Simulation summary

- monoclinic SrAl4O7 (C2/c, #15), +2% biaxial strain parallel to (001): DFT-r2SCAN ε(0) 7.7
- monoclinic MoSTe (Cm, #8), uniaxially strained by -3% along [010]: rVV10 lowest optical-branch frequency at the BZ center (negative for an imaginary mode) 75.50 1/cm
- hexagonal MoTe2, uniaxially strained by +0.75% along [1-100]: r2SCAN+rVV10 energy difference ΔE with respect to the unstrained lattice 0.484 meV atom⁻¹, uniaxial stress (+ tensile, − compressive) 0.872 GPa
- orthorhombic Sr4SiGeO8 (F222, #22): DFT-PBEsol lowest optical-branch frequency at the BZ center (negative for an imaginary mode) 69.92 1/cm
- tetragonal K2TeI4 (I4/mmm, #139): rSCAN cell volume per atom 45.2 Å³ per atom
- KRb3H4Po4 (Imm2): DFT-r2SCAN theoretical bandgap energy 0.00 eV
- trigonal MgZn5S4Se2 (P3m1, #156), +2% biaxial strain parallel to (0001): DFT-PBEsol ε(0) 9.4
- ScHf4Ti (Amm2), +2.4% biaxial strain in the (100) plane: DFT-r2SCAN longest Hf bond length in the first coordination shell 3.326 Å, strain along the (100) plane normal -1.534 %
- monoclinic YAlSi2O7 (C2, #5): DFT-r2SCAN lowest optical-branch frequency at the BZ center (negative for an imaginary mode) 111.0 1/cm, ε∞ (isotropic average) 3.078, directionally averaged long-wavelength refractive index 1.754
- tetragonal Al3AsSb2 (I-4m2, #119), uniaxially strained by -1.5% along [001]: DFT-HSE06 theoretical direct band gap 1.600 eV
- orthorhombic TaMoSi (Cmcm, #63): DFT-PBEsol enthalpy of formation -0.38 eV atom⁻¹
- orthorhombic SrPdRuGe2 (F222, #22): vdW-DF2 mean density of states in a window of roughly ±0.4 eV centred on EF 0.492 states/eV per atom